Calculated properties

Bi2 F12 Zn1, fluorine-site oxygen (site 2 of 6) in a sheet, with 8.33% oxygen by HISS => calculated HOMO-LUMO gap 5.174 eV, net magnetic moment of the simulation cell (spin only) 1 μB, maximum local spin moment 0.912 μB
Ca1 Cd1 Cs2 I6 [P3̄m1, No. 164], (101̄0) surface, 21.4 Å thick film by r2SCAN+D4 => VBM depth below vacuum 5.72 eV
C1 Ge7 Si5 Sn3 [Cm, No. 8], neutral vacant silicon site (site 3 of 5), 48-site supercell by r2SCAN meta-GGA => average outward relaxation of the first-neighbor shell around the defect -0.243 Å, largest atomic shift in the host crystal 0.435 Å
In₂Se (indium(I) selenide) [P3̄m1, No. 164], (0001) surface, 11.1 Å thick film by HSE06 hybrid DFT (remark: doubtful: it includes the strain energy of another functional's geometry) => surface energy γ 0.21 J/m2
Co2 Fe9 Pt1 [P4/mmm, No. 123], neutral platinum antisite on the iron site (next to 4 Co and 10 Fe), pure-element reservoirs, 24-atom supercell by DFT-LDA (remark: doubtful: it includes the strain energy of another functional's geometry) => formation enthalpy -0.38 eV
Cl1 Cs2 H1 O1 [P2₁/m, No. 11], (010) surface, 9.3 Å thick film by HISS => calculated bandgap energy 5.31 eV
Ga4 Sc1 Ti2 [I4/mmm, No. 139] by r2SCAN meta-GGA => cell volume per atom 16.7 Å³/atom
B2 C1 Pt2 Th1 [I4/mmm, No. 139] by DFT (PBEsol) => cell volume per atom 13.1 Å³/atom
Sc2GaAlAs4 [Amm2] by DFT (PBEsol) (remark: doubtful) => mean high-frequency relative permittivity 10.83, long-wavelength index of refraction (isotropic average) 3.291
Fe1 Pt2 [I4/mmm, No. 139], (001) surface, 22.6 Å thick film by r2SCAN meta-GGA => calculated bandgap energy 0.00 eV
As3 Fe2 Ge7 P5 Si1 [P1, No. 1] by DFT (PBEsol) => formation energy from the elements -0.18 eV atom⁻¹
Cu4 Mn1 Sc5 [P4/mmm, No. 123], (110) surface, 9.0 Å thick film by DFT (PBEsol) => work function 3.57 eV
Hf2Ni4ZnAl [P-3m1], (10-10) surface, 7.0 Å film by HSE06 hybrid DFT => calculated bandgap energy 0.00 eV
CrPd2O6, neutral O vacancy (next to 1 Cr and 2 Pd) in a sheet, 27-atom cell by TASK (remark: doubtful: the run may have ended in a false, metastable or unconverged electronic or spin state) => electron affinity 7.28 eV
Hf2Se3 [C2/c] by PET-OMat-S (machine-learned potential) => softest optical mode frequency at q = 0 (negative if unstable) -39.88 cm⁻¹
Ag1 Ge1 Sc1 [P6̄m2, No. 187], germanium-site aluminum, 1/12 substitution by r2SCAN+SOC (remark: doubtful: it includes the strain energy of another functional's geometry) => substitution energy E_sub 0.11 eV